RbTlI2 in R3m, (11-20) surface plane, 12.3 Å film by MACE-MPA-0 (machine-learned potential) → surface energy γ 0.14 J/m2
AuGaSe2 in I-42m, (101) surface plane, 15.4 Å film by PET-OMAD-S (machine-learned potential) → surface energy γ 0.29 J/m2
NiCu in I4_1/amd, (001) surface plane, 8.7 Å film by HSE06 (remark: doubtful: it includes the strain energy of another functional's geometry) → surface energy γ 0.46 J/m2
Cu2InSn in Pmmn, (001) surface plane, 14.3 Å film by r2SCAN+D3(BJ) → surface energy γ 1.20 J/m2
K2HfH6 in P-62m, (10-10) surface plane, 16.3 Å film by PBEsol → surface energy γ 0.42 J/m2
TiAl6 in C2/m, (100) surface plane, 14.2 Å film by HSEsol (remark: doubtful: it includes the strain energy of another functional's geometry) → surface energy γ 1.03 J/m2
MgHg2ZnTe4 in R3m, (11-20) surface, 4.5 Å film by PET-MAD-S 1.6 (machine-learned potential) → surface energy γ 0.22 J/m2
MoCoNi2 in I4/mmm, (100) surface plane, 5.2 Å film by PBEsol → surface energy γ 3.14 J/m2